DFT results

- initially bare amorphous HfO2, then modified (added HF: 15.1 per nm²), recoil ejection of HfF3 from the surface, kick along the outward normal to the group HfF3 as a whole, which has 3 Hf-F bonds to the surface and whose Hf lies 1.54 Å below the highest atom, 1.19 nm² cell at 0 K, one trajectory after a recoil of 14.88 eV, the departing fragment being the kicked atoms with any ligands that hung on them, less any that have broken away: r2SCAN molecular dynamics (remark: may be off, as the trajectory didn't conserve energy well; a learned potential made the glass) peak retarding force on the leaving fragment 4.11 eV/Å, Δz at F_max for the departing fragment 1.92 Å